Calculated properties

Calculations on neutral Si–Ge bond hydrolysis in Si(GeH$_{3}$)F$_{2}$–GeH$_{3}$ (SiGe cluster model) in water (associative route in pure H₂O, 3 explicit waters in addition to the reactants) with LC-ωPBE-D3(BJ)/SMD//B3LYP-D4 (remark: this method missed its lab check; the change with temperature is unreliable; ωB97M-V's barriers for Ge and SiGe are far above those from measured etch rates) yield a log₁₀(k$_{TST}$/s⁻¹) per bond (pure H₂O, 80 °C) of 0.1 and a log₁₀(k$_{TST}$/s⁻¹) per bond (pure H₂O, 160 °C) of 0.9.